Calculated properties

| Formula | Space group | Case | Method | Remark | Result |
|---|---|---|---|---|---|
| trigonal AlB5N6 | P3m1 | +2.25% biaxial strain in the (0001) plane, other dimensions held | HSE06+BSE | - | ground-state direct-exciton binding energy 0.751 eV; spectral position of the lowest-energy bright exciton 5.860 eV; refractive index at λ = 589 nm from the Bethe–Salpeter equation 2.155 |
| HgIn2Te3Se | Cm | - | HSE12 | - | me* 0.13 m_0 |
| tetragonal ZrNbCO | P4/mmm | on the lattice of ZrNbCN | PBEsol | - | electronic density of states near the Fermi level (within about 0.2 eV) 0.384 states/eV per atom; average vF 7.525 10⁵ m/s; Drude plasma energy ħω_p averaged over directions 7.293 eV; in-plane Drude plasma frequency 8.127 eV; free-carrier plasma energy in the c direction 5.240 eV; (ρλ)_avg over directions 7.364 10⁻¹⁶ Ω m² |
| rhombohedral Na2SiSeO6 | R3 | +0.75% biaxial strain in the (11-20) plane | r²SCAN | - | cell volume per atom 11 Å³ per atom |
| SrRuO3 | I4/mcm | -1% uniaxial strain along [001] | PBEsol | without LO-TO splitting | highest Γ-point phonon frequency 699 cm⁻¹ |
| tetragonal Ir2CoGa | P4/mmm | - | PBEsol+DMFT | not the ground state | largest lasting magnetic moment of any d shell in the paramagnetic regime 1.056 Bohr magnetons; largest equal-time local magnetic moment of any d shell 1.688 Bohr magnetons; quasi-particle mass in units of the bare band mass 2.265 |
| rhombohedral Cs5CuSbAs | R3m | - | PBEsol | - | aggregate compressional wave velocity VP 2.164 km s⁻¹; shear sound speed (polycrystalline) 1.050 km s⁻¹; Debye temperature from elastic wave velocities 103.0 K |
| VAuAl | P63/mmc | - | HSE06 | not the ground state | net magnetization 0.9 μ_B/atom |
| cubic SnH4 | I-43m | - | r2SCAN+D3(BJ) | - | cell volume per atom 16 Å³ per atom |
| tetragonal CuGa3As2Se2 | P-4m2 | at 4.5 GPa | rev-vdW-DF2 | - | cell volume per atom 21 Å³ per atom |
| rhombohedral In3AlP3As | R3m | - | SevenNet-0 (machine-learned potential) | - | ΔHf -0.3 eV/atom |
| CsTl2I3 | P-3m1 | - | PBEsol | - | ΔHf -1.0 eV/atom |
| tetragonal BaSrMg2 | P4/mmm | - | HSE06 | - | electronic density of states near the Fermi level (within about 0.4 eV) 0.823 states/eV per atom; Voigt–Reuss–Hill shear modulus 12.47 GPa; VRH Young's modulus 30.28 GPa; highest Gamma-point phonon wavenumber of the calculated cell 162.4 cm⁻¹; E_mix (ref. BaMg and SrMg, both Pmma) 10.77 meV/atom; Poisson's ratio (Hill) 0.214 |
| tetragonal MgYSc2O | P4/mmm | - | r²SCAN | - | ρ0λ along c 18.61 10⁻¹⁶ Ω m² |
| rhombohedral La2PTe | R-3m | - | HSE06 | without LO-TO splitting | highest Γ-point phonon frequency 254 cm⁻¹ |
| rhombohedral NaLi2Sb | R3m | - | PET-OMat-S (machine-learned potential) | - | Voigt–Reuss–Hill shear modulus 13.12 GPa; VRH Young's modulus 31.50 GPa; elastic tensor component C11 61.65 GPa; elastic tensor component C12 11.42 GPa; elastic tensor component C13 1.74 GPa; elastic tensor component C33 24.27 GPa |